formula; system; theory; remark; result
amorphous SiO2 film surface with an areal OH density of 4.1/nm²; "reaction O-H* + Hf(OiPr)4 → O-Hf(OiPr)3* + iPrOH (Hf(OiPr)4 = tetraisopropoxohafnium) at a full inhibitor layer of acetic acid (bound by AcOH + OH* → C2H3O2* + H2O; 3.4 per nm²), less one molecule per cell,, simulation cell cross-section 1.45 nm²"; optB88-vdW//r²SCAN+rVV10; "not checked against measurements; one patch of a glass that a learned potential made; the separated products may be too high; the slab has a lower form"; net reaction energy with reactants and products at infinite separation -1.16 eV
the aqueous cleavage of the Ge-Sn bond of GeF3-SnH3 (a cluster model of GeSn) by OH⁻; 3 further explicit waters, etchant at 1 mol/L, associative path; B3LYP-D4/C-PCM; this method missed its lab check; free energy difference at 25 °C between the two points that fix the ωB97M-V barrier (upper minus lower) 124.8 kJ/mol
the reaction Mo(CO)2(NO)* → Mo(CO)(NO)* + CO* on Mo(321); -; rev-vdW-DF2; the saddle has no imaginary mode on a rigid slab; "breaking Mo-C bond distance at the TS 3.02 Å; net Bader charge of the adsorbate at the transition state -3.45 e; ZPE(TS) − ZPE(reactant state) -0.01 eV"
gaseous pentaethoxoniobium (Nb(OEt)5); Nb atom (bonded to 5 O), isolated molecule; r²SCAN ΔSCF on r²SCAN+rVV10 geometries; "its lab check passed, but lacked some of these elements; less sure for a transition metal in a compound"; "niobium 3d5/2 core-electron binding energy shift (ΔCEBE) from Nb bonded to 5 Cl in gaseous NbCl5 -2.64 eV; Nb 3d5/2 initial-state shift vs. Nb bound to 5 Cl in NbCl5(g) -2.76 eV; final-state contribution to the Nb 3d5/2 core-level shift relative to Nb bonded to 5 Cl in gas-phase NbCl5 0.12 eV"
amorphous In-Ga-Zn oxide (In:Ga:Zn = 3:1:2); "In atom (bonded to 5 O; 3.74 Å from the defect) at an O vacancy holding one H (charge -1; as H on metal; the missing O was bonded to 4 In; nearest metals In at 1.9 Å, In at 2.0 Å, In at 2.3 Å, In at 2.3 Å and Ga at 3.5 Å)"; LAK on r²SCAN geometries; "such values missed their lab check, which had only other elements; a learned potential made the glass; metals trap two of the electrons, and in HSE06 such forms are almost never as stable as charge +1"; ¹¹⁵In quadrupolar coupling constant C_Q 109 MHz
GaN (wurtzite); (0001)-oriented film, ε = 0% (biaxial), monodomain; r²SCAN+rVV10; not checked against measurements; "elastic tensor component C11 365 GPa; elastic tensor component C12 137 GPa; elastic tensor component C13 98 GPa; elastic tensor component C33 404 GPa; elastic tensor component C44 97 GPa"
a-InGaZnO (In:Ga:Zn = 1:1:2); "Ga atom (neighbours O at 1.83, 1.84 and 1.87 Å; nearest metal Zn at 2.95 Å; 1.78 Å from the defect) with the most spin in its sphere at an O vacancy (charge +1; the missing O was bonded to 1 Ga and 2 Zn; nearest metals Ga at 1.8 Å, Zn at 2.0 Å, Zn at 2.4 Å, Zn at 3.5 Å and Zn at 3.7 Å)"; r²SCAN; "a learned potential made the glass; this form is never the stable one in HSE06"; "integrated s spin density within the atom's PAW sphere 0.074 electrons; p spin population ρ_p inside the atom's PAW sphere 0.085 electrons; local d spin magnetization in the PAW sphere 0.011 electrons"
single Sb adatom on a free-standing h-BN monolayer containing a single N vacancy; binding site reached from above, in-plane periodic sheet, 71 atoms per cell excluding the adatom; r²SCAN+rVV10; -; "highest occupied eigenvalue aligned to the electrostatic vacuum potential on the atom's side -5.73 eV; lowest unoccupied eigenvalue aligned to the electrostatic vacuum potential on the atom's side -2.04 eV"
gaseous Hf(SiH3)(OMe)3; name: trimethoxo(silyl)hafnium; ωB97M-V//ωB97X-D3(BJ); "not checked against measurements; the ion is at best metastable; a dipole-bound anion wouldn't show in this basis"; electron affinity E(optimized neutral) − E(optimized anion) -0.21 eV
the gas-phase ion-pair formation e⁻ + InCl2(AsH3) → InCl(AsH3)⁺ + Cl⁻ + e⁻; -; ωB97M-V//ωB97X-D3(BJ); not checked against measurements; thermochemical onset at 0 K 6.86 eV
the gas-phase insertion SiH4 + SiH2 → Si2H6; -; r²SCAN-D4//ωB97X-D3(BJ); "the same calculation in ωB97M-V missed its lab check on activation energies; part of the path wasn't followed, so the barrier may be higher"; enthalpy of activation at 298 K measured from the separated reactants along the singlet path -51.6 kJ/mol
otherwise clean Ge(001)-2×1; "reaction PH2* → PH* + H* (decomposition of an adsorbed fragment; the group's H moves to a surface Ge atom that is bonded to its site, and its P atom bonds to a surface Ge atom that is bonded to its site) at neighbouring atoms of two dimers in one row (Ge-PH2 and Ge-H), 2.56 nm² cell"; HSE06-D3(BJ)//r²SCAN+rVV10; r2SCAN+rVV10 missed its lab check on barriers; "energy barrier 0.95 eV; backward reaction barrier 0.99 eV"
H2S on β-Si3N4(0001) (6.0 Si-H/nm², 6.0 NH/nm²); molecular adsorbate, areal density 0.67 nm⁻²; r²SCAN+rVV10; -; "substrate deformation energy E_def,sub 0.01 eV; energy cost of distorting the adsorbate from its free geometry to its adsorbed geometry 0.00 eV; interaction energy of adsorbate and substrate frozen in their adsorbed geometries -0.28 eV; change in nonlocal dispersion energy on adsorption -0.12 eV; zero-point energy change upon adsorption (ΔZPE) 0.03 eV; highest normal-mode wavenumber of the adsorbate in the harmonic approximation 2706 cm^-1"
substrate-free HfO2 film with a thickness of 6 cation layers, cut parallel to the (001) plane of the polar Pca21 crystal; polar axis along c, 2 × (O → 2 F) per face per 26 Å² cell, face polarity as cut; r²SCAN+rVV10; not checked against measurements; total energy of the corresponding bulk phase relative to the bulk m-phase (P21/c) 44.8 meV per cation
bare, unpassivated NiSi(010) (space group No. 62, Pnma setting, b shortest); "F atom (bonded to W, and to Si of the surface; F-W 2.13 Å, F-surface Si 1.83 Å) of intact adsorbed WF6, surface coverage 0.89 nm⁻²"; RPBE ΔSCF on r²SCAN+rVV10 geometries; "not checked against measurements; the thin slab distorts; the surface is metastable, as it has a lower form; partly dissociated, with a bond stretched by over 18%; at best metastable, as a reacted form is lower"; F 1s binding energy shift relative to F bonded to W in gas-phase WF6 (work function of the adsorbate-free surface added) -3.62 eV
gas-phase reaction Ni(allyl)(hfac) → Ni(allyl) + hfac; hfac: hexafluoroacetylacetonato; a collision-limit estimate on CCSD(T)//PBE0-D3(BJ); "not checked against measurements; the program warned about an electronic state; a large T1 diagnostic"; "log10(k∞,max/s⁻¹) at 200 °C -36.4; log10(k∞,max/s⁻¹) at 300 °C -26.3; log10(k∞,max/s⁻¹) at 400 °C -19.2"
wurtzite Zn0.67Mg0.33O with Hf on 4.17% of the cation sites and compensating vacancies on 4.17% of the cation sites; stress-free, one quasi-random Zn28Mg16Hf2O48 cell; r²SCAN+rVV10; this method missed its lab check; "ion-clamped dielectric constant perpendicular to c 3.58; ion-clamped dielectric constant parallel to c 3.68"
Bi_i in amorphous Si3N4; charge state 0, ground-state site in each structural model, averaged over models; r²SCAN; "this method missed its lab check; a learned potential made the glass; the guest binds to a flaw of the glass in some cells; charge or spin leaves the guest in some cells"; shortest interatomic distance from Bi 2.33 Å
a free-standing (0001) film of 4 cation layers cut from layered hexagonal (P63/mmc) ZnO; indexed on a 3.4 × 3.4 × 4.4 Å cell, bare; LDA on r²SCAN+rVV10 geometries; not checked against measurements; "surface energy σ (mean of both faces) 0.66 J/m²; total energy with respect to the bulk wurtzite structure (space group P63mc) 330.7 meV per cation; energy of the crystal that it was cut from relative to the bulk wurtzite (P63mc) phase 123.7 meV per cation; absolute difference in E_vac between the top and bottom surfaces 0.00 eV"
the aqueous equilibrium [Mg(H2O)6]²⁺ + H3SiO4⁻ ⇌ [Mg(H3SiO4)(H2O)5]⁺ + H2O; ligand, in any protonation state: silicate; PBE0-D3(BJ)/SMD//B3LYP-D4 with 12 explicit outer waters; "the same calculation in ωB97M-V/SMD missed its lab check; the method's mean absolute error on like measurements is 2.2 log units"; base-10 logarithm of the binding constant K at 25 °C 1.8
low-density a-InGaZnO4 model with ρ = 4.75 g·cm⁻³; "O atom (bonded to 3 Ga; 3.96 Å from the defect) at interstitial H (charge -1; as H on metal; nearest metals Ga at 1.5 Å, Ga at 3.2 Å and In at 4.0 Å)"; r²SCAN; "such values missed their lab check; a learned potential made the glass; usually not the lowest form at this charge"; "electric quadrupole coupling constant C_Q of the O-17 nucleus 5.14 MHz; EFG asymmetry parameter η 0.75"
Ir(111) surface carrying 1.3 adsorbed fluorine atoms per nm², with no termination before adsorption; reaction F(g) → F(surface), 0.76 nm^2 surface supercell; rev-vdW-DF2//r²SCAN+rVV10; r2SCAN+rVV10 missed its lab check; cumulative average reaction energy up to this coverage, starting from zero -3.63 eV
tetragonal MgF2; P dopant on a F site; DD-RSH-CAM; -; emission bandwidth at room temperature for electron capture by a center of charge +3 0.92 eV
a-InGaZnO (In:Ga:Zn = 1:2:1); "O atom (of a hydroxyl; neighbours Ga at 1.85 Å (which has 4 O), In at 2.13 Å (5 O); H at 0.999 Å; 1.0 Å from the defect) at interstitial H (charge -1; as a hydroxyl; nearest metals Ga at 2.5 Å, Ga at 2.6 Å, Ga at 2.6 Å, In at 2.7 Å and Ga at 3.4 Å)"; HSE06 on r²SCAN geometries; "such values missed their lab check; a learned potential made the glass; metals trap two of the electrons, and in HSE06 such forms are almost never as stable as charge +1; includes a lasting rearrangement of the glass; the sign means little, as η is near 1"; "electric quadrupole coupling constant C_Q of the O-17 nucleus 5.33 MHz; EFG asymmetry parameter η 0.81"